According to PET-OMat-S (machine-learned potential), SnTiBiLiO₆ (R3) ([112̄0] axis strained uniaxially by +0.75%) has a ΔE vs. the undeformed cell of -0.063 meV atom⁻¹ and a σ_uniaxial (tensile > 0) of -0.026 GPa.